First-principles data

r2SCAN+rVV10 run on I-42d CuAlS2(101)/F-43m BAs(110) junction finished: work of separation = 0.748 J/m², shortest distance across = 1.88 Å, interface dipole = 0.0897 eV